{"formula": "gaseous OsOCl", "case": "name: chlorooxoosmium", "xc": "ωB97M-V//ωB97X-D3(BJ)", "remark": "spin-contaminated", "Os 6s share of the extra electron's orbital in the relaxed anion [%]": 56, "Os 5d share of the extra electron's orbital in the relaxed anion [%]": 35, "O 2p share of the extra electron's orbital in the relaxed anion [%]": 8, "root-mean-square radius of the extra electron's orbital in the relaxed anion [Å]": 1.6}